Computed values

ScBr2Cl in C2/m
functional: r2SCAN+rVV10
ρ: 3.43 g/cm^3
energy relative to competing phases: 6 meV/atom
cohesive energy (E_coh): 4.26 eV atom⁻¹